First-principles data

[PBEsol] FePt5 (space group P4/mmm), ferromagnetic alignment: cell volume per atom = 14.5 Å^3/atom
[HSE06] Mn5B2 (space group C2/c), fixed Mn5C2 cell: calculated band gap = 0.00 eV
[AM05] Zr4Pt7Ge6 (space group Im-3m), 10 GPa: calculated band gap = 0.00 eV
[SCAN] SrNiPdSi (space group P-3m1) (remark: doubtful: it includes the strain energy of another functional's geometry): energy per atom referenced to the R3m structure = 1.22 meV per atom
[r2SCAN] MgLa2CrO6 (space group R-3), -0.8% (0001) biaxial strain: R at 589 nm = 15.44 %, refractive index at a wavelength of 589 nm = 2.268, extinction coefficient at 589 nm = 0.220, refractive index at a wavelength of 193 nm = 2.388, extinction coefficient at 193 nm = 1.236
[BEEF-vdW] TaW2Al (space group Fm-3m): cell volume per atom = 16.4 Å^3/atom
[r2SCAN] Sn2Cu5S7 (space group C2), +2.4% (100) biaxial strain: density of states N(E) averaged over approximately EF ± 0.4 eV = 0.397 states/eV per atom, energy difference ΔE with respect to the unstrained lattice = 6.206 meV per atom, mean biaxial stress (tension positive) = 2.164 GPa
[PBEsol] NaNbWO6 (space group P-42_1m), -1% (001) biaxial strain: hole effective mass mh* harmonically averaged over directions = 3.135 m₀, energy difference ΔE with respect to the unstrained lattice = 2.221 meV per atom, mean biaxial stress (tension positive) = -2.712 GPa
[rVV10] C8H6BrN3O2 (space group P-1), 4 GPa (remark: without LO-TO splitting): maximum zone-center phonon frequency (no LO-TO splitting) = 3129 cm⁻¹
[PET-OMAD-S (machine-learned potential)] PtPdLiGa (space group P4mm): cell volume per atom = 13.4 Å^3/atom
[GAM] TiV3C3 (space group R3m), -1.5% (0001) biaxial strain: density of states N(E) averaged over approximately EF ± 0.2 eV = 0.639 states/eV per atom, energy difference ΔE with respect to the unstrained lattice = 5.604 meV per atom, mean biaxial stress (tension positive) = -5.987 GPa
[PET-OMat-S (machine-learned potential)] Au2Sn3Pb (space group Pn-3m): cell volume per atom = 27.0 Å^3/atom
[TM] Tl2SeCl4Br2 (space group I4/mmm), +3% (001) biaxial strain: hole effective mass mh* harmonically averaged over directions = 1.761 m₀
[PBEsol] SrHOCl (space group C2/m): cell volume per atom = 18.2 Å^3/atom
[PBEsol+SOC] NiAl2Cu3 (space group Pmmm): calculated band gap = 0.00 eV
[PET-OMAD-S (machine-learned potential)] BaSr3SeTe3 (space group Amm2), +2% (010) biaxial strain: cell volume per atom = 37.1 Å^3/atom
[PBEsol+DMFT] Mn2Fe3Al4 (space group P-3m1), 12 GPa: maximum long-time d-shell magnetic moment in the paramagnetic phase = 1.972 Bohr magnetons, largest instantaneous d-shell magnetic moment = 2.569 Bohr magnetons, mass enhancement factor = 3.455
[HSE06] HfZrSi2As2 (space group P4mm) (remark: doubtful: it includes the strain energy of another functional's geometry): enthalpy of formation = -0.83 eV/atom
[WC] SrZnBiH (space group P3m1): calculated band gap = 0.45 eV
[vdW-DF3-opt1] φ-AgIn2 (space group I4/mcm), +1.5% uniaxial strain along [110]: calculated band gap = 0.00 eV [measured: unstrained AgIn2 (C16, I4/mcm): band gap 0 eV (a metal, no gap)]
[r2SCAN] PdInF6 (space group P-1), uniaxial strain ∥ [100]: +2.4%, transverse dimensions constant: mean NN distance = 1.997 Å, d_min(Pd–first shell) = 1.965 Å, distance from Pd to its farthest first-shell neighbor = 2.141 Å
[r2SCAN] W2MoSi5C8 (space group R3m): cell volume per atom = 11.3 Å^3/atom
[PBEsol] Sc2InSe (space group P63/mmc): softest optical mode frequency at q = 0 (negative if unstable) = 64.50 cm⁻¹
[r2SCAN] Ba5V5O14 (space group P-3m1), 4 GPa: ΔV/V = -3.497 %
[LDA] As2SO2 (space group P1), P1 order with 44% unlike pairs (remark: doubtful: it relaxed to a cell whose proportions differ from the given one's by over 8%): enthalpy of formation = -0.85 eV/atom
[BEEF-vdW] Zr5Bi (space group Cmmm): density of states N(E) averaged over approximately EF ± 0.2 eV = 1.166 states/eV per atom
[PET-OMAD-S (machine-learned potential)] CuZnHgBSe4 (space group I-4): cell volume per atom = 20.5 Å^3/atom
[PBEsol] hcp Sn (space group P63/mmc): incompressibility = 56 GPa [measured: Sn (I41/amd): bulk modulus 54.2 GPa (isothermal)]
[LAK] Cs3FeO4 (space group I4/mmm): calculated band gap = 0.46 eV
[HSE06] Pb3In4O9 (space group R32): calculated band gap = 2.95 eV
[SOGGA] strontium orthostannate (Sr2SnO4) (space group I4/mmm), 15 GPa: cell volume per atom = 13.4 Å^3/atom
[MACE-MPA-0 (machine-learned potential)] HoSb2O4I (space group P4/mmm): enthalpy of formation = -2.05 eV/atom